r2SCAN+rVV10 run on Cs2AgAuCl6 (space group Fm-3m) finished: calculated energy gap = 0.0 eV
HSE06 run on LiBrO4·H2O (space group C2/c) finished: calculated energy gap = 5.7 eV
HSE06 run on CsCaIrCl6 (space group P312) finished: calculated energy gap = 3.9 eV
r2SCAN run on Ni2In9 (space group P2/m) finished: calculated energy gap = 0.0 eV
HSE06 run on Na6Mn3Cl14 (space group P3) finished: calculated energy gap = 1.8 eV
HSE06 run on SrCoP (space group P213) finished: calculated energy gap = 0.0 eV
HSE06 run on TlIn2UBr8 (space group P2/m) finished: calculated energy gap = 0.0 eV
HSE06 run on CoHPO4·H2O (space group R-3) finished: calculated energy gap = 4.8 eV